First-principles data

formula	symmetry	functional	remark	energy of mixing from WS3 and MoS3 in the P4/ncc structure [meV/atom]
WMoS6	P4cc, tetragonal	DFT-LDA	doubtful: it includes the strain energy of another functional's geometry	-0.422